Calculated properties

- alpha-quartz SiO2 (P3221), Al on Si's site next to interstitial F, charge +1, spin 1/2, about C1 symmetry, nucleus: O with 1 Si at 1.66 Å and 1 Al at 1.74 Å, with the most spin: DD-PBE0 on HSE06 geometries (remark: a lower, rearranged state exists; HSE06, which gave the structure, may spread the hole too far) isotropic ¹⁷O hyperfine constant A_iso -55.8 MHz, ¹⁷O anisotropic HFCC A_aniso (A∥ = A_iso + 2A_aniso) -112 MHz, local spin population from Voronoi analysis 0.715 electrons